DFT results

optB88-vdW run on MoN2V (11-20) (P-6m2), 6.9 Å slab finished: mean density of states in a window of roughly ±0.2 eV centred on EF = 0.570 states/eV per atom
DFT-PBE run on As2LaRu2 (100) (I4/mmm), 6.3 Å slab finished: mean density of states in a window of roughly ±0.2 eV centred on EF = 0.749 states/eV per atom
DFT (LDA) run on Zr2Si (I4/mcm) finished: mean density of states in a window of roughly ±0.2 eV centred on EF = 0.544 states/eV per atom
DFT-PBE run on HfN2Nb (11-20) (P-3m1), 4.5 Å slab finished: mean density of states in a window of roughly ±0.2 eV centred on EF = 0.695 states/eV per atom